First-principles data

Calculations on Au2SiSb (R-3m) with optB88-vdW yield a calculated energy gap of 0.0 eV.

Calculations on ZnBaOTe (#186) with GGA-PBEsol yield an elastic Debye temperature θ<sub>D</sub> of 227.7 K.

With r²SCAN, we obtain for TaK<sub>2</sub>SCl<sub>5</sub> (#107) (in the Rb<sub>2</sub>TaSCl<sub>5</sub> lattice) (remark: without LO-TO splitting) a highest optical phonon frequency at Γ of 473 cm-1.

Calculations on Ge$_2$SnTe$_2$Ti (P4mm, #99) (uniaxial strain ∥ [001]: +1.2%) with rev-vdW-DF2 yield a density of electronic states g(E) within roughly 0.2 eV on either side of the Fermi level of 0.468 states/eV per atom, a strain-induced change in total energy of 0.706 meV/atom and a longitudinal stress in uniaxial tension (+) or compression (−) of 0.787 GPa.